Simulation summary

## iPrOH adsorbed on bare monoclinic ZrO2(-111), coverage 0.75 per nm², intact
r²SCAN+rVV10 results
shortest bond from adsorbate O to surface Zr: 2.25 Å
shortest H···acceptor distance in an O-H···O hydrogen bond from the adsorbate: 1.53 Å
largest O-H bond length change, adsorbed minus free molecule: 0.072 Å
largest C-O bond length change, adsorbed minus free molecule: 0.012 Å